An O atom (bonded to 1 Ga and 2 Zn; 3.99 Å from the defect) at interstitial H (charge +1; as a hydroxyl; nearest metals Ga at 2.4 Å, Zn at 2.7 Å, Zn at 2.9 Å, Zn at 2.9 Å and Ga at 3.1 Å) in amorphous InGaZnO4 of low density (5.24 g/cm³) was studied in HSE06 on r²SCAN geometries (remark: such values missed their lab check; a learned potential made the glass; the sign means little, as η is near 1), where its ¹⁷O C_Q equals 4.46 MHz.
Within r²SCAN, an O atom (bonded to 1 In and 2 Ga; 3.09 Å from the defect) at interstitial H (charge -1; as a hydroxyl; nearest metals Ga at 2.5 Å, Ga at 2.5 Å, Ga at 2.7 Å, Ga at 3.0 Å and Ga at 3.1 Å) in amorphous oxide of In and Ga in the atomic ratio 1:5 (remark: such values missed their lab check; a learned potential made the glass; metals trap two of the electrons, and in HSE06 such forms are almost never as stable as charge +1; includes a lasting rearrangement of the glass) is found to have a ¹⁷O C_Q of 4.87 MHz and an EFG asymmetry parameter η of 0.37.
Within HSE06 on r²SCAN geometries, an O atom (bonded to 2 In and 1 Ga; 2.57 Å from the defect) at interstitial H (charge -1; as H on metal; nearest metals In at 1.8 Å, Zn at 1.8 Å, Ga at 2.8 Å, In at 2.9 Å and Zn at 3.0 Å) in amorphous In-Ga-Zn oxide (In:Ga:Zn = 4:2:3) (remark: such values missed their lab check; a learned potential made the glass; usually not the lowest form at this charge) is found to have a ¹⁷O C_Q of 5.22 MHz.
Within HSE06 on r²SCAN geometries, an O atom (bonded to 1 In, 1 Ga and 2 Zn; 3.08 Å from the defect) at an O vacancy holding one H (charge -1; as H on metal; the missing O was bonded to 1 In and 3 Zn; nearest metals Zn at 1.6 Å, Zn at 1.8 Å, In at 2.0 Å, Zn at 2.2 Å and Zn at 3.1 Å) in amorphous mixed oxide of indium, gallium and zinc in the atomic proportions 5:1:6 (remark: such values missed their lab check; a learned potential made the glass; it may ionize in a larger cell; metals trap two of the electrons, and in HSE06 such forms are almost never as stable as charge +1) is found to have a ¹⁷O C_Q of -3.91 MHz.
An O atom (bonded to 4 In at 2.08 to 2.29 Å) in amorphous mixed oxide of indium, gallium and zinc in the atomic proportions 10:1:1 (defect-free, melt-quenched sample 4) was studied in HSE06 on r²SCAN geometries (remark: such values missed their lab check; a learned potential made the glass), where its ¹⁷O C_Q equals 2.91 MHz.
Within LAK on r²SCAN geometries, an O atom (of a hydroxyl; neighbours In at 2.17 Å (which has 5 O), In at 2.34 Å (6 O), In at 2.59 Å (7 O); H at 0.980 Å; 0.98 Å from the defect) at interstitial H (charge +1; as a hydroxyl; nearest metals In at 2.7 Å, In at 2.7 Å, In at 2.9 Å, Ga at 2.9 Å and In at 3.0 Å) in amorphous In-Ga oxide (In:Ga = 1:1) (remark: such values missed their lab check; a learned potential made the glass) is found to have a ¹⁷O C_Q of -5.51 MHz and an EFG asymmetry parameter η of 0.06.
Within r²SCAN, an O atom (bonded to 3 In and 1 Zn at 1.97 to 2.26 Å) in amorphous mixed oxide of indium, gallium and zinc in the atomic proportions 1:3:2 (defect-free, melt-quenched sample 4) (remark: such values missed their lab check; a learned potential made the glass) is found to have a ¹⁷O C_Q of 2.53 MHz and an EFG asymmetry parameter η of 0.84.
An O atom (bonded to 1 In, 1 Ga and 1 Zn; 3.74 Å from the defect) at interstitial H (charge -1; as a hydroxyl; nearest metals Ga at 2.3 Å, Zn at 2.4 Å, Zn at 2.5 Å, Ga at 2.6 Å and In at 2.8 Å) in amorphous mixed oxide of indium, gallium and zinc in the atomic proportions 1:1:2 was studied in LAK on r²SCAN geometries (remark: such values missed their lab check; a learned potential made the glass; metals trap two of the electrons, and in HSE06 such forms are almost never as stable as charge +1; includes a lasting rearrangement of the glass), where its ¹⁷O C_Q equals 5.59 MHz.